At the harmonic transition-state theory on rev-vdW-DF2 level, the reaction HCOOH* → HCO* + OH* on Rh(111) precovered with 1.3 (Cp) per nm² (1.57 nm² cell) (remark: this method missed its lab check on clean surfaces' barriers; any barrier to entering the layer is left out) shows a log10(reaction probability per collision from the gas) at 300 °C, site blocking by the layer ignored of -1.0.

At the harmonic transition-state theory on optB88-vdW//rev-vdW-DF2 level, the dissociation of adsorbed Si$_2$H$_6$ into 2 adsorbed SiH$_3$ on Mo(110) at a Cp precoverage of 2.3 nm⁻² (1.75 nm² cell) (remark: the same calculation in rev-vdW-DF2 missed its lab check on clean surfaces' barriers; the path may rise further; any barrier to entering the layer is left out; only an estimate, as no saddle converged) shows a log10(reaction probability per collision from the gas) at 300 °C, site blocking by the layer ignored of -0.1.

At the harmonic transition-state theory on RPBE//rev-vdW-DF2 level, CH$_3$CH$_2$OH(ads) → CH$_3$CHOH(ads) + H(ads) on MeCp-covered Ir(111) (1.9 MeCp/nm²) (1.61 nm² cell) (remark: any barrier to entering the layer is left out) shows a log10(reaction probability per collision from the gas) at 300 °C, site blocking by the layer ignored of -12.3.

According to harmonic transition-state theory on RPBE//rev-vdW-DF2, the reaction Ru(PhEt)(chd)* → Ru(cyclo[CH2CHCHCHCHCH])(PhEt)* + H* on Ru(10-15) precovered with 5.9 NH per nm² (1.69 nm² cell, PhEt: ethylbenzene, chd: 1,3-cyclohexadiene) (remark: the barrier may be far too high, as the path may not begin at the reactant's lowest pose; the layer rearranges into a higher form than its reference, and a lower one may exist; the search may have missed a lower arrangement of the layer; the barrier may be too low, as DFT didn't follow the whole path; may be too fast, as any rise to the separated fragments isn't counted) has a log10(reaction probability per collision from the gas) at 300 °C, site blocking by the layer ignored of -19.0.

According to harmonic transition-state theory on RPBE//rev-vdW-DF2, dissociation of adsorbed SiH$_3$N(CH$_3$)$_2$ into adsorbed N(CH$_3$)$_2$ and SiH$_3$ on the Si-terminated (112) surface of tetragonal MoSi$_2$ carrying 8.1 CO per nm² (1.24 nm² cell) (remark: the layer has a lower arrangement that the search missed; the surface itself rearranges; counts from the reactant's rearranged layer; the top may be too high, as its layer is in a higher form than the reactant's; may include a further rebuilding of the surface; may be too fast, as any rise to the separated fragments isn't counted) has a log10(reaction probability per collision from the gas) at 300 °C, site blocking by the layer ignored of -40.4.

According to harmonic transition-state theory on rev-vdW-DF2, WOCl$_4$(ads) → WOCl$_3$(ads) + Cl(ads) on WSi$_2$(112) (tetragonal, Si termination, H precoverage 7.2 nm⁻²) (1.24 nm² cell) (remark: this method missed its lab check on clean surfaces' barriers; the layer rearranges into a higher form than its reference, and a lower one may exist; any barrier to entering the layer is left out; DFT didn't follow the whole path; may be too fast, as any rise to the separated fragments isn't counted) has a log10(reaction probability per collision from the gas) at 300 °C, site blocking by the layer ignored of 0.0.

According to harmonic transition-state theory on optB88-vdW//rev-vdW-DF2, SiH$_2$Cl$_2$* → SiH$_2$Cl* + Cl* on CoSi(100) (Co/Si-terminated) with 3.2 nm⁻² of preadsorbed N,N'-dimethylacetamidinate (1.56 nm² cell, Me-amd: N,N'-dimethylacetamidinate) (remark: the same calculation in rev-vdW-DF2 missed its lab check on clean surfaces' barriers; the layer has a lower arrangement that the search missed; any barrier to entering the layer is left out) has a log10(reaction probability per collision from the gas) at 300 °C, site blocking by the layer ignored of -4.4.